Simulation summary

Task: estimate the SevenNet-0+D3(BJ) (machine-learned potential) result for a Rb dopant on a Ba site (12-fold site) in Nb2SrBa3O9 [P-3m1, #164] (substituted fraction x = 1/9).
Answer: substitution energy 3.6 eV

Q: What does r²SCAN give for a (0 0 1)-oriented surface of CuMn4S8 [F-43m, #216] (t_film = 4.6 Å) (remark: not the ground state)?
A: The avg. NN distance rNN is 2.302 Å, the film thickness measured between the outermost atomic centers is 2.679 Å and the shortest interatomic distance is 2.278 Å.

Task: estimate the GGA-PBEsol result for a (1 1 0)-oriented surface of CuPt4Co3 [P4/mmm, #123] (t_film = 9.5 Å).
Answer: work function 5.2 eV

Task: estimate the HSE06 result for a Pt dopant on a Rh site (site 1 of 3) in Rh5La2B4 [Fmmm, #69] (substituted fraction x = 1/15).
Answer: substitution energy 0.3 eV

Q: What does SCAN+rVV10 give for Mo substituting for W (14-fold site) in Ta3W4Cr [P4/mmm] (1 in 16)?
A: The density of electronic states g(E) within roughly 0.4 eV on either side of the Fermi level is 0.534 states/eV per atom.

Task: estimate the MGGAC result for a Ni dopant on an Al site (site 2 of 2) in Al2IrLa [R3m, #160] (substituted fraction x = 1/16).
Answer: density of electronic states g(E) within roughly 0.4 eV on either side of the Fermi level 0.590 states/eV per atom

Q: What does r²SCAN give for Ni7Pd [Fm-3m, #225]?
A: The density of electronic states g(E) within roughly 0.4 eV on either side of the Fermi level is 1.135 states/eV per atom, the spin polarization near EF is -74.34 % and the largest on-site spin moment is 0.856 Bohr magnetons.

Q: What does rSCAN give for a (0 1 0)-oriented surface of CsS3 [P-1, #2] (t_film = 9.1 Å) (remark: doubtful: it includes the strain energy of another functional's geometry)?
A: The specific surface energy is 0.1 J/m².

Task: estimate the HISS result for the (010) surface of MgCu2SiSe3Te [Cm] (4.1 Å film).
Answer: CBM depth below vacuum 3.3 eV

Q: What does HSE06 give for Fe11BrO16 [Pmm2, #25]?
A: The density of electronic states g(E) within roughly 0.4 eV on either side of the Fermi level is 0.137 states/eV per atom, the spin polarization near EF is -99.99 % and the largest on-site spin moment is 4.130 Bohr magnetons.

Task: estimate the WC result for AlMo2Ti [F-43m, #216].
Answer: density of electronic states g(E) within roughly 0.2 eV on either side of the Fermi level 1.086 states/eV per atom and average band velocity magnitude at EF 2.426 10⁵ m/s

Task: estimate the GGA-PBEsol result for a (0 1 0)-oriented surface of Al5Ni2Co2Ru [Amm2, #38] (t_film = 8.0 Å).
Answer: specific surface energy 2.2 J/m²

Q: What does MACE-MPA-0 (machine-learned potential) give for a (0 0 1)-oriented surface of Al2RhLa [Cmcm, #63] (t_film = 10.9 Å)?
A: The specific surface energy is 1.2 J/m².

Q: What does vdW-DF give for a (1 1 0)-oriented surface of InRh5Sc4 [P4/mmm, #123] (t_film = 9.1 Å)?
A: The work function is 3.7 eV.

Q: What does r²SCAN give for a Mg dopant on an Ag site (site 1 of 2) in Ag4Pt3 [R3, #146] (substituted fraction x = 1/16)?
A: The substitution energy is -1.6 eV.

Q: What does GGA-PBEsol give for a Fe dopant on a Co site in CoRuTaTi [Pmmm, #47] (substituted fraction x = 1/8)?
A: The density of electronic states g(E) within roughly 0.4 eV on either side of the Fermi level is 0.826 states/eV per atom, the spin polarization near EF is 15.16 %, the total spin moment per cell is 11.32 Bohr magnetons and the largest on-site spin moment is 1.254 Bohr magnetons.